{"compound": "Be-for-Ru substitution in amorphous Ru50Ta50", "system": "site average", "method": "RPBE on r2SCAN geometries", "remark": "the same calculation in r2SCAN missed its lab check; a learned potential made the glass; only 2 sites gave a value; sites were chosen for an easy hop of the host's atom", "ΔEa vs Ru self-diffusion, vacancy hop (barrier difference − binding) [eV]": 0.43}
{"compound": "Re on Ru's site in amorphous Ru50Zr50", "system": "mean over sites", "method": "DFT (r2SCAN)", "remark": "this method missed its lab check; a learned potential made the glass; sites were chosen for an easy hop of the host's atom", "ΔEa vs Ru self-diffusion, vacancy hop (barrier difference − binding) [eV]": 0.26}